At the DFT (r2SCAN) level, Cl in an interstitial site at the interface between WSi2(110) and the Si(001) substrate (0.56×10¹⁴ per cm²) (remark: another sort of site lies lower; an idealized interface; this method failed its lab check) shows a segregation energy (from the interior of Si) of -2.76 eV, a segregation energy (from the interior of WSi2) of -8.75 eV and a shift of the electron barrier (doped less clean) of 0.02 eV.
According to DFT (r2SCAN), SiO2/Si(110):Al_Si, interface site, graded model (1.59×10¹⁴ per cm²) (remark: a nearly equal site gives another shift; an idealized interface; this method failed its lab check) has a segregation energy (from the interior of Si) of -0.85 eV.
According to DFT (r2SCAN), Ge_Si at the Y3Si5(0001)/Si(111) interface (1.3×10¹⁴ per cm²) (remark: an idealized interface; this method failed its lab check) has a segregation energy (from the interior of Si) of -0.15 eV, a segregation energy (from the interior of Y3Si5) of -0.01 eV, a partition energy (inside Y3Si5 less inside Si) of -0.14 eV and a shift of the electron barrier (doped less clean) of -0.01 eV.
At the DFT (r2SCAN) level, Ni_Ti at the C49-TiSi2(021)/Si(110) interface (1.19×10¹⁴ per cm²) (remark: another sort of site lies lower; a nearly equal site gives another shift; the contact is strongly strained; an idealized interface; this method failed its lab check) shows a segregation energy (from the interior of C49-TiSi2) of -1.23 eV.
According to DFT (r2SCAN), CoSi2(110)/Si(110) interface with C substituted for Si (0.8×10¹⁴ per cm²) (remark: another sort of site lies lower; the contact is strongly strained; an idealized interface; this method failed its lab check) has a segregation energy (from the interior of Si) of -0.21 eV and a segregation energy (from the interior of CoSi2) of -2.00 eV.
At the hybrid DFT (HSE06) level, As in place of Si at the interface of SiO2 on Si(001), model with a dimer (1.69×10¹⁴ per cm²) (remark: an idealized interface; this method failed its lab check) shows a segregation energy (from the interior of Si) of -0.09 eV.
At the hybrid DFT (HSE06) level, Mn in place of Ga or In at the interface of In0.25Ga0.75As on GaAs(001) (1.56×10¹⁴ per cm²) shows a segregation energy (from the interior of GaAs) of -0.21 eV, a segregation energy (from the interior of In0.25Ga0.75As) of 0.03 eV and a partition energy (inside In0.25Ga0.75As less inside GaAs) of -0.24 eV.
According to DFT (r2SCAN), interstitial fluorine at the interface between C49-TiSi2(010) and Si(001) (0.84×10¹⁴ per cm²) (remark: another sort of site lies lower; the contact is strongly strained; an idealized interface; this method failed its lab check) has a segregation energy (from the interior of Si) of -1.83 eV and a segregation energy (from the interior of C49-TiSi2) of -3.95 eV.
According to DFT (r2SCAN), H in an interstitial site at the interface between Er3Si5(0001) and the Si(111) substrate (1.3×10¹⁴ per cm²) (remark: an idealized interface; this method failed its lab check) has a segregation energy (from the interior of Si) of -2.54 eV, a segregation energy (from the interior of Er3Si5) of -0.64 eV, a partition energy (inside Er3Si5 less inside Si) of -1.90 eV and a shift of the electron barrier (doped less clean) of -0.01 eV.
At the DFT (r2SCAN) level, S in place of As at the interface of Au(001) on GaAs(001) (1.56×10¹⁴ per cm²) (remark: the reference site may not be converged; a lone dopant may differ; an idealized interface; this method failed its lab check on Si and Ge) shows a segregation energy (from the interior of GaAs) of -0.92 eV.
According to DFT (r2SCAN), S in place of Si at the interface of C54-TiSi2(010) on Si(001) (0.67×10¹⁴ per cm²) (remark: the contact is strongly strained; an idealized interface; this method failed its lab check) has a segregation energy (from the interior of Si) of -2.61 eV and a segregation energy (from the interior of C54-TiSi2) of -0.82 eV.
According to DFT (r2SCAN), C_(Ge,Si) at the PtSi(110)/Si0.5Ge0.5(111) interface (0.63×10¹⁴ per cm²) (remark: another sort of site lies lower; an idealized interface; this method failed its lab check) has a segregation energy (from the interior of Si0.5Ge0.5) of -1.46 eV and a segregation energy (from the interior of PtSi) of -3.90 eV.
According to hybrid DFT (HSE06), Sn_Si at the MoSi2(110)/Si(111) interface (1.95×10¹⁴ per cm²) (remark: a nearly equal site gives another shift; the contact is strongly strained; an idealized interface; the same calculation in r2SCAN failed its lab check) has a segregation energy (from the interior of Si) of -0.49 eV, a segregation energy (from the interior of MoSi2) of -2.27 eV and a partition energy (inside MoSi2 less inside Si) of 1.78 eV.
According to hybrid DFT (HSE06), Ge_Si at the NiSi(212)/Si(001) interface (1.69×10¹⁴ per cm²) (remark: the contact is strongly strained; an idealized interface; the same calculation in r2SCAN failed its lab check) has a segregation energy (from the interior of Si) of -0.05 eV, a segregation energy (from the interior of NiSi) of -0.39 eV and a partition energy (inside NiSi less inside Si) of 0.34 eV.
At the hybrid DFT (HSE06) level, Ga_Si at the NiSi(212)/Si(001) interface (1.69×10¹⁴ per cm²) (remark: the contact is strongly strained; this method puts another site lower; an idealized interface; the same calculation in r2SCAN failed its lab check) shows a segregation energy (from the interior of Si) of -1.21 eV, a segregation energy (from the interior of NiSi) of -0.26 eV and a partition energy (inside NiSi less inside Si) of -0.94 eV.
According to hybrid DFT (HSE06), Sn substituting for Al or In at the In0.5Al0.5As/InP(001) interface (1.43×10¹⁴ per cm²) has a segregation energy (from the interior of InP) of -0.14 eV, a segregation energy (from the interior of In0.5Al0.5As) of -0.02 eV and a partition energy (inside In0.5Al0.5As less inside InP) of -0.12 eV.